Simulation summary

At the HSE06 ΔSCF on r²SCAN geometries level, an O atom (of a hydroxyl; neighbours Ga at 1.85 Å (which has 4 O), In at 2.15 Å (3 O); H at 0.998 Å; 1.0 Å from the defect) at interstitial H (charge -1; as a hydroxyl; nearest metals Ga at 2.5 Å, Zn at 2.5 Å, In at 2.7 Å, Zn at 3.0 Å and In at 3.1 Å) in a-InGaZnO4 (low density, 5.24 g/cc) (remark: a learned potential made the glass; it may ionize in a larger cell; metals trap two of the electrons, and in HSE06 such forms are almost never as stable as charge +1; includes a lasting rearrangement of the glass; without the cell's charged background, about 0.2 eV higher per unit of positive charge) shows a core-level O 1s binding-energy shift (relative to its element's mean in the defect-free film) of 0.72 eV.